| Compound | System | Theory | Result |
|---|---|---|---|
| w-AlN | complex formed by a nitrogen monovacancy and sulfur incorporated on the nitrogen sublattice, spin-1/2 center with charge -1 and roughly C1 symmetry | r2SCAN on HSE06 geometries | total aluminum spin population 0.71 electrons; total nitrogen spin population 0.28 electrons; total sulfur spin population 0.01 electrons |
| corundum (Al2O3) | complex formed by an aluminum monovacancy and zinc incorporated on the aluminum sublattice, charge state -2, total spin 1, approximate point group C1 | DD-PBE0 on HSE06 geometries | total aluminum spin population -0.03 electrons; total oxygen spin population 2.01 electrons; total zinc spin population 0.01 electrons |